Computed values

| Crystal | Symmetry | Method | Enthalpy of formation [eV/atom] |
|---|---|---|---|
| ErHPo | P-6m2 | r2SCAN meta-GGA | -1.1 |
| BaZn2Si2 | I4/mmm | r2SCAN meta-GGA | -0.4 |
| KLiCuI3 | P21/m | r²SCAN+rVV10 | -1.1 |
| TaCoB3 | Cmcm | r2SCAN meta-GGA | -0.5 |
| La5RhAg4 | P4/mmm | r2SCAN meta-GGA | -0.3 |
| SrTa2O6 | P-31m | r2SCAN meta-GGA | -3.3 |
| Ca2Zn5Al3 | Ibam | r2SCAN meta-GGA | -0.3 |
| Fe5GaGe2 | I4/mmm | r2SCAN meta-GGA | 0.0 |
| KLi2AcSb2 | P-3m1 | r²SCAN+rVV10 | -1.0 |
| Ba2Eu3Cu2Mn2O12 | I4/mmm | r²SCAN+U | -2.5 |
| PbMnIrO6 | P-31c | r²SCAN+U | -1.3 |
| Ba5Sb9 | Fdd2 | r²SCAN+rVV10 | -0.9 |